Compound & Case & Theory & Remark & Result \\
\hline
amorphous phase of InGaZnO4 (270 K/ps quench) & O atom (bonded to 1 Ga and 3 Zn; 3.04 Å from the defect) at two interstitial H from a split H2 (charge 0; as one H on metal and a hydroxyl; the metals nearest to either H are Zn at 1.7 Å, In at 2.1 Å, Zn at 2.5 Å, Zn at 2.5 Å and In at 2.7 Å) & r²SCAN & not checked against measurements; a learned potential made the glass; with the core hole its sign may differ & initial-state ΔBE(O 1s) vs. the O mean in the defect-free film 0.23 eV; initial-state O 1s core-level binding energy shift relative to the same atom in the defect-free structure 0.00 eV \\
amorphous gallium zinc oxide with an atomic Ga:Zn ratio of 5:1 & O atom (bonded to 2 Ga and 1 Zn; 2.96 Å from the defect) at an O vacancy (charge 0; the missing O was bonded to 3 Ga; nearest metals Ga at 1.6 Å, Ga at 1.6 Å, Ga at 2.9 Å, Zn at 3.7 Å and Ga at 3.7 Å) & r²SCAN & not checked against measurements; a learned potential made the glass; with the core hole its sign may differ & initial-state ΔBE(O 1s) vs. the O mean in the defect-free film -0.20 eV; initial-state O 1s core-level binding energy shift relative to the same atom in the defect-free structure 0.29 eV \\
amorphous In2O3 & O atom (bonded to 4 In; 3.78 Å from the defect) at interstitial H (charge -1; as a hydroxyl; nearest metals In at 2.3 Å, In at 2.6 Å, In at 2.7 Å, In at 2.9 Å and In at 3.0 Å) & r²SCAN & not checked against measurements; a learned potential made the glass; metals trap two of the electrons, and in HSE06 such forms are almost never as stable as charge +1; includes a lasting rearrangement of the glass; without the cell's charged background, about 0.2 eV higher per unit of positive charge; with the core hole its sign may differ & initial-state ΔBE(O 1s) vs. the O mean in the defect-free film 0.24 eV; initial-state O 1s core-level binding energy shift relative to the same atom in the defect-free structure 0.05 eV \\
amorphous indium gallium oxide with an atomic In:Ga ratio of 1:5 & O vacancy holding two H (charge +2) & r²SCAN & not checked against measurements; a learned potential made the glass; without the cell's charged background, about 0.2 eV higher per unit of positive charge; with the core hole its sign may differ; some sites include a lasting rearrangement of the glass & initial-state O 1s BE shift (avg. over non-OH O within 4 Å of the defect vs. same atoms without it, avg. of 9 sites) 0.19 eV; initial-state O 1s BE shift (avg. over non-OH O within 4 Å of the defect vs. same atoms without it, min. of 9 sites) 0.06 eV; initial-state ΔE_B(O 1s) (mean for non-hydroxyl O within 4 Å of the defect, referenced to the same atoms in the defect-free cell, highest of 9 sites) 0.30 eV \\
amorphous indium zinc oxide with an atomic In:Zn ratio of 1:1 & O atom (bonded to 2 In and 2 Zn; 3.26 Å from the defect) at interstitial H (charge -1; as H on metal; nearest metals Zn at 1.6 Å, In at 2.0 Å, Zn at 2.4 Å, Zn at 2.7 Å and Zn at 3.1 Å) & r²SCAN & not checked against measurements; a learned potential made the glass; usually not the lowest form at this charge; includes a lasting rearrangement of the glass; without the cell's charged background, about 0.2 eV higher per unit of positive charge; with the core hole its sign may differ & initial-state ΔBE(O 1s) vs. the O mean in the defect-free film 0.19 eV; initial-state O 1s core-level binding energy shift relative to the same atom in the defect-free structure -0.13 eV \\
non-crystalline In–Ga–Zn oxide with [In]:[Ga]:[Zn] = 1:4:1 & O atom (bonded to 2 Ga and 1 Zn; 2.70 Å from the defect) at an O vacancy holding one H (charge -1; as H on metal; the missing O was bonded to 2 Ga and 1 Zn; nearest metals Ga at 1.5 Å, Ga at 1.5 Å, Zn at 2.1 Å, Zn at 3.5 Å and Zn at 3.6 Å) & r²SCAN & not checked against measurements; a learned potential made the glass; metals trap two of the electrons, and in HSE06 such forms are almost never as stable as charge +1; without the cell's charged background, about 0.2 eV higher per unit of positive charge; with the core hole its sign may differ & initial-state ΔBE(O 1s) vs. the O mean in the defect-free film -0.16 eV; initial-state O 1s core-level binding energy shift relative to the same atom in the defect-free structure 0.00 eV \\
non-crystalline In–Ga–Zn oxide with [In]:[Ga]:[Zn] = 2:1:2 & O atom (bonded to 3 In and 1 Zn; 3.21 Å from the defect) (the lower in shift of 2 such) at an O vacancy with one H 2.2 Å away (charge -1; as H on metal; the missing O was bonded to 2 In and 1 Zn; the metals nearest to the vacant site are Zn at 1.7 Å, In at 2.0 Å, In at 2.4 Å, Zn at 2.9 Å and Ga at 3.5 Å) & r²SCAN & not checked against measurements; a learned potential made the glass; metals trap two of the electrons, and in HSE06 such forms are almost never as stable as charge +1; without the cell's charged background, about 0.2 eV higher per unit of positive charge; with the core hole its sign may differ & initial-state ΔBE(O 1s) vs. the O mean in the defect-free film 0.13 eV; initial-state O 1s core-level binding energy shift relative to the same atom in the defect-free structure 0.22 eV \\
amorphous indium gallium oxide with an atomic In:Ga ratio of 3:1 & O atom (neighbours Ga at 1.93 Å (which has 4 O), In at 2.20 Å (5 O), In at 2.37 Å (5 O), In at 2.42 Å (6 O); 3.18 Å from the defect) at an O vacancy (charge 0; the missing O was bonded to 2 In and 2 Ga; nearest metals Ga at 1.7 Å, In at 2.3 Å, Ga at 2.4 Å, In at 2.5 Å and Ga at 3.5 Å) & r²SCAN & not checked against measurements; a learned potential made the glass; the structure isn't a minimum in HSE06; it may ionize in a larger cell; with the core hole its sign may differ & initial-state ΔBE(O 1s) vs. the O mean in the defect-free film 1.01 eV; initial-state O 1s core-level binding energy shift relative to the same atom in the defect-free structure 0.95 eV \\
amorphous indium gallium oxide with an atomic In:Ga ratio of 1:2 & O atom (bonded to 2 In and 2 Ga; 3.95 Å from the defect) at interstitial H (charge -1; as a hydroxyl; nearest metals Ga at 2.4 Å, In at 2.6 Å, Ga at 2.7 Å, Ga at 2.8 Å and Ga at 3.1 Å) & r²SCAN & not checked against measurements; a learned potential made the glass; metals trap two of the electrons, and in HSE06 such forms are almost never as stable as charge +1; includes a lasting rearrangement of the glass; without the cell's charged background, about 0.2 eV higher per unit of positive charge; with the core hole its sign may differ & initial-state ΔBE(O 1s) vs. the O mean in the defect-free film -0.63 eV; initial-state O 1s core-level binding energy shift relative to the same atom in the defect-free structure -0.07 eV \\
non-crystalline In–Ga–Zn oxide with [In]:[Ga]:[Zn] = 2:3:1 & O atom (bonded to 2 In and 1 Ga; 2.82 Å from the defect) at an O vacancy holding one H (charge -1; as H on metal; the missing O was bonded to 2 In, 1 Ga and 1 Zn; nearest metals In at 1.7 Å, Zn at 2.2 Å, Ga at 2.3 Å, In at 3.1 Å and Ga at 3.4 Å) & r²SCAN & not checked against measurements; a learned potential made the glass; it may ionize in a larger cell; metals trap two of the electrons, and in HSE06 such forms are almost never as stable as charge +1; without the cell's charged background, about 0.2 eV higher per unit of positive charge; with the core hole its sign may differ & initial-state ΔBE(O 1s) vs. the O mean in the defect-free film 0.00 eV; initial-state O 1s core-level binding energy shift relative to the same atom in the defect-free structure 0.14 eV \\
non-crystalline In–Ga–Zn oxide with [In]:[Ga]:[Zn] = 3:2:1 & O atom (bonded to 1 In, 1 Ga and 1 Zn; 3.36 Å from the defect) at an O vacancy with one H 2.0 Å away (charge -1; as H on metal; the missing O was bonded to 3 In and 1 Ga; the metals nearest to the vacant site are Ga at 1.8 Å, In at 1.8 Å, In at 2.2 Å, In at 2.4 Å and Ga at 3.8 Å) & r²SCAN & not checked against measurements; a learned potential made the glass; it may ionize in a larger cell; metals trap two of the electrons, and in HSE06 such forms are almost never as stable as charge +1; without the cell's charged background, about 0.2 eV higher per unit of positive charge; with the core hole its sign may differ & initial-state ΔBE(O 1s) vs. the O mean in the defect-free film 0.00 eV; initial-state O 1s core-level binding energy shift relative to the same atom in the defect-free structure -0.02 eV \\
amorphous Ga2O3 & O atom (bonded to 3 Ga; 2.72 Å from the defect) at an O vacancy holding one H (charge +1; as H on metal; the missing O was bonded to 3 Ga; nearest metals Ga at 1.7 Å, Ga at 1.9 Å, Ga at 2.3 Å, Ga at 3.0 Å and Ga at 3.7 Å) & r²SCAN & not checked against measurements; a learned potential made the glass; without the cell's charged background, about 0.2 eV higher per unit of positive charge; with the core hole its sign may differ & initial-state ΔBE(O 1s) vs. the O mean in the defect-free film 0.38 eV; initial-state O 1s core-level binding energy shift relative to the same atom in the defect-free structure 0.02 eV \\
amorphous indium zinc oxide with an atomic In:Zn ratio of 2:1 & O atom (of a hydroxyl; neighbours Zn at 2.11 Å (which has 4 O), In at 2.35 Å (6 O), In at 2.44 Å (6 O); H at 0.972 Å; 0.97 Å from the defect) at interstitial H (charge +1; as a hydroxyl; nearest metals Zn at 2.4 Å, In at 2.8 Å, In at 2.8 Å, In at 2.9 Å and In at 3.2 Å) & r²SCAN & not checked against measurements; a learned potential made the glass; without the cell's charged background, about 0.2 eV higher per unit of positive charge; with the core hole its sign may differ & initial-state ΔBE(O 1s) vs. the O mean in the defect-free film 1.10 eV; initial-state O 1s core-level binding energy shift relative to the same atom in the defect-free structure 1.39 eV \\
non-crystalline In–Ga–Zn oxide with [In]:[Ga]:[Zn] = 2:1:1 & O atom (bonded to 3 In and 1 Ga; 3.11 Å from the defect) at interstitial H (charge +1; as a hydroxyl; nearest metals In at 2.5 Å, In at 2.5 Å, Ga at 2.5 Å, Ga at 2.5 Å and In at 2.9 Å) & r²SCAN & not checked against measurements; a learned potential made the glass; without the cell's charged background, about 0.2 eV higher per unit of positive charge; with the core hole its sign may differ & initial-state ΔBE(O 1s) vs. the O mean in the defect-free film 1.25 eV; initial-state O 1s core-level binding energy shift relative to the same atom in the defect-free structure 0.17 eV \\
amorphous gallium zinc oxide with an atomic Ga:Zn ratio of 1:2 & O atom (bonded to 3 Ga; to 2 Ga and 1 Zn without the defect; 2.44 Å from the defect) at an O vacancy (charge +2; the missing O was bonded to 1 Ga and 2 Zn; nearest metals Zn at 1.9 Å, Ga at 2.2 Å, Zn at 2.6 Å, Ga at 3.2 Å and Ga at 3.9 Å) & r²SCAN & not checked against measurements; a learned potential made the glass; includes a lasting rearrangement of the glass; without the cell's charged background, about 0.2 eV higher per unit of positive charge; with the core hole its sign may differ & initial-state ΔBE(O 1s) vs. the O mean in the defect-free film 0.86 eV; initial-state O 1s core-level binding energy shift relative to the same atom in the defect-free structure 0.85 eV \\
non-crystalline In–Ga–Zn oxide with [In]:[Ga]:[Zn] = 2:1:3 & O atom (bonded to 2 In and 2 Zn; 3.83 Å from the defect) at an O vacancy holding one H (charge -1; as H on metal; the missing O was bonded to 2 In and 2 Zn; nearest metals Zn at 1.5 Å, In at 1.7 Å, Zn at 2.1 Å, In at 2.5 Å and In at 3.5 Å) & r²SCAN & not checked against measurements; a learned potential made the glass; it may ionize in a larger cell; metals trap two of the electrons, and in HSE06 such forms are almost never as stable as charge +1; without the cell's charged background, about 0.2 eV higher per unit of positive charge; with the core hole its sign may differ & initial-state ΔBE(O 1s) vs. the O mean in the defect-free film 0.57 eV; initial-state O 1s core-level binding energy shift relative to the same atom in the defect-free structure -0.26 eV \\
amorphous In-Zn oxide (In:Zn = 1:3) & O atom (bonded to 2 In and 2 Zn; 2.75 Å from the defect) at an O vacancy with one H 3.7 Å away (charge -1; as H on metal; the missing O was bonded to 4 Zn; the metals nearest to the vacant site are Zn at 1.3 Å, Zn at 1.7 Å, Zn at 1.7 Å, Zn at 2.8 Å and In at 3.3 Å) & r²SCAN & not checked against measurements; a learned potential made the glass; it may ionize in a larger cell; metals trap two of the electrons, and in HSE06 such forms are almost never as stable as charge +1; includes a lasting rearrangement of the glass; without the cell's charged background, about 0.2 eV higher per unit of positive charge; with the core hole its sign may differ & initial-state ΔBE(O 1s) vs. the O mean in the defect-free film -0.21 eV; initial-state O 1s core-level binding energy shift relative to the same atom in the defect-free structure 0.00 eV \\
amorphous indium zinc oxide with an atomic In:Zn ratio of 1:2 & O atom (of a hydroxyl; neighbours Zn at 1.93 Å (which has 4 O), Zn at 2.00 Å (5 O); H at 0.962 Å; 0.96 Å from the defect) at interstitial H (charge -1; as a hydroxyl; nearest metals Zn at 2.4 Å, Zn at 2.5 Å, In at 2.9 Å, Zn at 3.0 Å and In at 3.1 Å) & r²SCAN & not checked against measurements; a learned potential made the glass; it may ionize in a larger cell; metals trap two of the electrons, and in HSE06 such forms are almost never as stable as charge +1; includes a lasting rearrangement of the glass; without the cell's charged background, about 0.2 eV higher per unit of positive charge; with the core hole its sign may differ & initial-state ΔBE(O 1s) vs. the O mean in the defect-free film 0.44 eV; initial-state O 1s core-level binding energy shift relative to the same atom in the defect-free structure 0.57 eV \\
amorphous gallium zinc oxide with an atomic Ga:Zn ratio of 2:1 & O atom (bonded to 2 Ga and 1 Zn; 2.83 Å from the defect) at interstitial H (charge -1; as H on metal; nearest metals Ga at 1.6 Å, Ga at 2.7 Å, Zn at 3.0 Å, Zn at 3.0 Å and Ga at 3.1 Å) & r²SCAN & not checked against measurements; a learned potential made the glass; usually not the lowest form at this charge; without the cell's charged background, about 0.2 eV higher per unit of positive charge; with the core hole its sign may differ & initial-state ΔBE(O 1s) vs. the O mean in the defect-free film 0.14 eV; initial-state O 1s core-level binding energy shift relative to the same atom in the defect-free structure -0.04 eV \\
amorphous In-Ga oxide (In:Ga = 1:1) & O atom (bonded to 1 In and 2 Ga; 3.09 Å from the defect) at an O vacancy holding one H (charge +1; as H on metal; the missing O was bonded to 3 Ga; nearest metals Ga at 1.7 Å, Ga at 2.0 Å, Ga at 2.3 Å, Ga at 3.3 Å and In at 3.5 Å) & r²SCAN & not checked against measurements; a learned potential made the glass; without the cell's charged background, about 0.2 eV higher per unit of positive charge; with the core hole its sign may differ & initial-state ΔBE(O 1s) vs. the O mean in the defect-free film 0.04 eV; initial-state O 1s core-level binding energy shift relative to the same atom in the defect-free structure -0.07 eV \\
non-crystalline In–Ga–Zn oxide with [In]:[Ga]:[Zn] = 5:1:6 & O atom (bonded to 2 In and 1 Zn; 3.04 Å from the defect) at interstitial H (charge -1; as H on metal; nearest metals In at 1.8 Å, Ga at 2.2 Å, Zn at 2.6 Å, Zn at 2.7 Å and Ga at 2.9 Å) & r²SCAN & not checked against measurements; a learned potential made the glass; usually not the lowest form at this charge; without the cell's charged background, about 0.2 eV higher per unit of positive charge; with the core hole its sign may differ & initial-state ΔBE(O 1s) vs. the O mean in the defect-free film -0.12 eV; initial-state O 1s core-level binding energy shift relative to the same atom in the defect-free structure -0.18 eV \\
non-crystalline In–Ga–Zn oxide with [In]:[Ga]:[Zn] = 5:1:3 & O atom (bonded to 1 In, 1 Ga and 1 Zn; 1.68 Å from the defect) at interstitial H (charge +1; as a hydroxyl; nearest metals Ga at 2.3 Å, In at 2.5 Å, Ga at 2.8 Å, In at 2.9 Å and Zn at 3.0 Å) & r²SCAN & not checked against measurements; a learned potential made the glass; includes a lasting rearrangement of the glass; without the cell's charged background, about 0.2 eV higher per unit of positive charge; with the core hole its sign may differ & initial-state ΔBE(O 1s) vs. the O mean in the defect-free film 0.22 eV; initial-state O 1s core-level binding energy shift relative to the same atom in the defect-free structure 0.43 eV \\
amorphous gallium zinc oxide with an atomic Ga:Zn ratio of 1:1 & O atom (bonded to 1 Ga and 3 Zn; 3.00 Å from the defect) at interstitial H (charge +1; as a hydroxyl; nearest metals Ga at 2.4 Å, Zn at 2.4 Å, Ga at 2.7 Å, Ga at 2.7 Å and Zn at 2.9 Å) & r²SCAN & not checked against measurements; a learned potential made the glass; includes a lasting rearrangement of the glass; without the cell's charged background, about 0.2 eV higher per unit of positive charge; with the core hole its sign may differ & initial-state ΔBE(O 1s) vs. the O mean in the defect-free film 0.33 eV; initial-state O 1s core-level binding energy shift relative to the same atom in the defect-free structure -0.09 eV \\
amorphous indium zinc oxide with an atomic In:Zn ratio of 1:5 & O atom (bonded to 1 In and 3 Zn; 1.69 Å from the defect) at interstitial H (charge +1; as a hydroxyl; nearest metals Zn at 2.4 Å, Zn at 2.4 Å, Zn at 2.5 Å, Zn at 2.6 Å and Zn at 2.7 Å) & r²SCAN & not checked against measurements; a learned potential made the glass; includes a lasting rearrangement of the glass; without the cell's charged background, about 0.2 eV higher per unit of positive charge; with the core hole its sign may differ & initial-state ΔBE(O 1s) vs. the O mean in the defect-free film 0.03 eV; initial-state O 1s core-level binding energy shift relative to the same atom in the defect-free structure 0.01 eV \\
non-crystalline In–Ga–Zn oxide with [In]:[Ga]:[Zn] = 4:1:1 & O atom (bonded to 3 In; 3.54 Å from the defect) at an O vacancy holding two H (charge 0; as two H on metals; the missing O was bonded to 4 In; nearest metals In at 2.1 Å, In at 2.2 Å, In at 2.3 Å, In at 2.4 Å and Ga at 3.2 Å) & r²SCAN & not checked against measurements; a learned potential made the glass; with the core hole its sign may differ & initial-state ΔBE(O 1s) vs. the O mean in the defect-free film -0.25 eV; initial-state O 1s core-level binding energy shift relative to the same atom in the defect-free structure 0.04 eV \\
amorphous gallium zinc oxide with an atomic Ga:Zn ratio of 1:5 & O atom (bonded to 5 Zn; 3.70 Å from the defect) at interstitial H (charge -1; as a hydroxyl; nearest metals Ga at 2.4 Å, Zn at 2.6 Å, Zn at 2.7 Å, Zn at 2.8 Å and Zn at 2.8 Å) & r²SCAN & not checked against measurements; a learned potential made the glass; metals trap two of the electrons, and in HSE06 such forms are almost never as stable as charge +1; includes a lasting rearrangement of the glass; without the cell's charged background, about 0.2 eV higher per unit of positive charge; with the core hole its sign may differ & initial-state ΔBE(O 1s) vs. the O mean in the defect-free film -0.46 eV; initial-state O 1s core-level binding energy shift relative to the same atom in the defect-free structure -0.18 eV \\
non-crystalline In–Ga–Zn oxide with [In]:[Ga]:[Zn] = 1:1:2 & O atom (bonded to 2 In and 2 Zn; 3.75 Å from the defect) at interstitial H (charge -1; as a hydroxyl; nearest metals Ga at 2.3 Å, Ga at 2.4 Å, In at 2.8 Å, In at 2.8 Å and Zn at 2.9 Å) & r²SCAN & not checked against measurements; a learned potential made the glass; it may ionize in a larger cell; metals trap two of the electrons, and in HSE06 such forms are almost never as stable as charge +1; includes a lasting rearrangement of the glass; without the cell's charged background, about 0.2 eV higher per unit of positive charge; with the core hole its sign may differ & initial-state ΔBE(O 1s) vs. the O mean in the defect-free film -0.29 eV; initial-state O 1s core-level binding energy shift relative to the same atom in the defect-free structure -0.09 eV \\
non-crystalline In–Ga–Zn oxide with [In]:[Ga]:[Zn] = 10:1:1 & O atom (bonded to 4 In; 2.68 Å from the defect) at an O vacancy with one H 3.1 Å away (charge -1; as H on metal; the missing O was bonded to 4 In; the metals nearest to the vacant site are In at 1.7 Å, In at 1.9 Å, In at 2.2 Å, In at 3.1 Å and In at 3.7 Å) & r²SCAN & not checked against measurements; a learned potential made the glass; it may ionize in a larger cell; metals trap two of the electrons, and in HSE06 such forms are almost never as stable as charge +1; without the cell's charged background, about 0.2 eV higher per unit of positive charge; with the core hole its sign may differ & initial-state ΔBE(O 1s) vs. the O mean in the defect-free film 0.07 eV; initial-state O 1s core-level binding energy shift relative to the same atom in the defect-free structure -0.02 eV \\
non-crystalline In–Ga–Zn oxide with [In]:[Ga]:[Zn] = 3:1:1 & O atom (neighbours Zn at 1.96 Å (which has 4 O), Zn at 1.96 Å (4 O), Zn at 1.98 Å (4 O), In at 2.14 Å (6 O); 2.92 Å from the defect) at an O vacancy holding one H (charge -1; as H on metal; the missing O was bonded to 2 In and 2 Zn; nearest metals Zn at 1.7 Å, Zn at 1.9 Å, In at 2.4 Å, Zn at 2.5 Å and Ga at 3.2 Å) & r²SCAN & not checked against measurements; a learned potential made the glass; it may ionize in a larger cell; metals trap two of the electrons, and in HSE06 such forms are almost never as stable as charge +1; includes a lasting rearrangement of the glass; without the cell's charged background, about 0.2 eV higher per unit of positive charge; with the core hole its sign may differ & initial-state ΔBE(O 1s) vs. the O mean in the defect-free film 0.46 eV; initial-state O 1s core-level binding energy shift relative to the same atom in the defect-free structure 0.57 eV \\
amorphous indium gallium oxide with an atomic In:Ga ratio of 2:1 & O atom (bonded to 2 In and 1 Ga; 3.46 Å from the defect) at an O vacancy holding one H (charge -1; as H on metal; the missing O was bonded to 1 In and 2 Ga; nearest metals In at 1.5 Å, Ga at 2.1 Å, Ga at 2.1 Å, In at 3.2 Å and Ga at 3.4 Å) & r²SCAN & not checked against measurements; a learned potential made the glass; the structure isn't a minimum in HSE06; it may ionize in a larger cell; metals trap two of the electrons, and in HSE06 such forms are almost never as stable as charge +1; without the cell's charged background, about 0.2 eV higher per unit of positive charge; with the core hole its sign may differ & initial-state ΔBE(O 1s) vs. the O mean in the defect-free film -0.10 eV; initial-state O 1s core-level binding energy shift relative to the same atom in the defect-free structure -0.23 eV \\